[HSE06] BaK2O7Ta2 (I4/mmm): theoretical direct gap Eg,dir = 3.940 eV
[DD-r²SCANH] BiSbTe5 (Cm), -3% uniaxial strain along [010]: theoretical direct gap Eg,dir = 1.060 eV
[HISS] Pt2S2Se4Zr (P3m1), [11-20], [1-100] shear strain component = +3% (remark: doubtful): theoretical direct gap Eg,dir = 1.013 eV
[HSE06] CaO4W (P2/c), under biaxial strain of -0.8% in the (100) plane: theoretical direct gap Eg,dir = 5.169 eV
[ωB97X] YCd2SbO6 (R3), +1.5% shear strain between [0001] and [11-20]: theoretical direct gap Eg,dir = 8.470 eV
[LDA] Al4PbSSb4 (R3m): theoretical direct gap Eg,dir = 0.857 eV
[optB88-vdW] AgMg2GaSe4 (I-42m): theoretical direct gap Eg,dir = 1.406 eV
[HSE06] CdMg3S4 (R-3m), fixed Mg3ZnS4 cell: theoretical direct gap Eg,dir = 3.412 eV